Calculated properties

crystal	space group	theory	average DOS within approximately ±0.4 eV of the Fermi level [states/eV per atom]
HfNi2Cu3	No. 65	vdW-DF2	0.619